Calculated properties

Ti$_{9}$Nb in P$\bar{6}$m2 / PET-MAD-S 1.6 (machine-learned potential) (remark: without LO-TO splitting) / highest-frequency Γ mode without LO–TO splitting: 222 cm^-1
LuGa3 in Pm-3m / LAK (remark: doubtful) / average band velocity magnitude at E$_{F}$: 8.393 10⁵ m/s